DFT results

W at the (20-21)[1-210] symmetric tilt boundary in hexagonal close-packed Ru, 1.39 solute atoms per nm² | r2SCAN (remark: this method missed its lab check) | segregation energy from its most stable site in bulk Ru (negative if bound) (most stable site): -0.20 eV